First-principles data

[r²SCAN-L] Cs₂Zn₂AsP (No. 12): hole effective mass (harmonic mean over directions) = 0.162 m₀
[GGA-PBEsol] LiBiCl₆ (No. 149) (remark: doubtful): hole effective mass (harmonic mean over directions) = 1.950 m₀
[HLE16] MgCdHgZnSe4 (Pm) (remark: doubtful): hole effective mass (harmonic mean over directions) = 0.472 m₀
[r²SCAN] CaInAsO (No. 186): hole effective mass (harmonic mean over directions) = 0.246 m₀
[r²SCAN] BaSrScSbO₆ (No. 216) (remark: doubtful): hole effective mass (harmonic mean over directions) = 1.193 m₀
[r²SCAN] Cu₂CdGeTeSSe₂ (No. 8) (remark: doubtful: the gap is so narrow that the bands may be inverted): hole effective mass (harmonic mean over directions) = 0.162 m₀
[LDA] CsRbCa2AsSb (P4mm) (remark: doubtful): hole effective mass (harmonic mean over directions) = 0.915 m₀
[TASK] FrNa₂AsO₄ (No. 121) (remark: doubtful): hole effective mass (harmonic mean over directions) = 1.540 m₀
[GFN1-xTB (tight binding)] B₂NP (No. 115), +2.4% biaxial strain in the (001) plane, other dimensions held: hole effective mass (harmonic mean over directions) = 0.413 m₀, E_strain = 16.88 meV per atom, mean biaxial stress (tension positive) = 12.04 GPa
[LDA] CaMgS₂ (No. 63) (remark: doubtful): hole effective mass (harmonic mean over directions) = 0.492 m₀
[GGA-PBEsol] CsK₂Ag₃Sb₂ (No. 166) (remark: doubtful): hole effective mass (harmonic mean over directions) = 0.431 m₀
[mBJ] Mg₆ZnSe₃Te₄ (No. 160): hole effective mass (harmonic mean over directions) = 0.596 m₀
[r²SCAN] ZnSc₂SSe₃ (No. 1): hole effective mass (harmonic mean over directions) = 2.466 m₀, largest normal-mode wavenumber at the simulation cell's Brillouin-zone center = 337.9 cm-1
[mBJ] SrCO₃ (No. 160) (remark: doubtful): hole effective mass (harmonic mean over directions) = 2.574 m₀
[LMBJ] NaLi₂P (No. 225): hole effective mass (harmonic mean over directions) = 0.498 m₀
[GGA-PBEsol] CsLaS₂O₈ (No. 164) (remark: doubtful): hole effective mass (harmonic mean over directions) = 2.630 m₀